Calculated properties

the reaction CH3OH* → CH2OH* + H* on Ru(0001) precovered with 5.9 CO per nm², 1.02 nm² cell by harmonic transition-state theory on r2SCAN+rVV10//rev-vdW-DF2 (remark: the same calculation in rev-vdW-DF2 missed its lab check on clean surfaces' barriers) => log10 of the forward rate constant in s⁻¹ (200 °C) 5.2, log10 of the forward rate constant in s⁻¹ (300 °C) 6.5, log10 of the forward rate constant in s⁻¹ (400 °C) 7.3, log10 of the backward rate constant in s⁻¹ (300 °C, per site at unit coverages) 4.6